DFT results

optB88-vdW predicts that Ca2CoZnO2S2 (P3m1, no. 156) has a maximum spin magnetic moment on a single atom of 2.400 μB.
PBEsol gives nickel metavanadate (Cmmm, no. 65) (on the lattice of NiTa2O6) a net spin moment of 0.22 μ_B/atom.
r²SCAN gives FePt3Ni12 (P4/mmm, no. 123) (at 2 GPa) a calculated band gap Eg of 0.00 eV.
LDA predicts that Ca4Mn3Zn (Pmm2, no. 25) (at 3 GPa) has a net spin moment of 1.32 μ_B/atom.
PET-MAD-S 1.6 (machine-learned potential) gives K5Br4I (C2/m, no. 12) a heat of formation of -2.04 eV/atom.
r²SCAN gives ScBiO2 (R-3m, no. 166) a heat of formation of -2.57 eV/atom.
r2SCAN+D3(BJ) gives InGa7Se7S (P3m1, no. 156) (at 3 GPa) an a-axis length of 3.704 Å, a c-axis lattice parameter of 30.84 Å, a ρ of 5.384 g/cc, an average distance from each atom to its closest neighbor of 2.430 Å, a min. Ga–1NN distance of 2.356 Å and a longest Ga bond length in the first coordination shell of 2.573 Å.
DD-RSH-CAM gives CdB2O4 (I4/m) (-3.6% uniaxial strain along [001]) a calculated band gap Eg of 6.13 eV.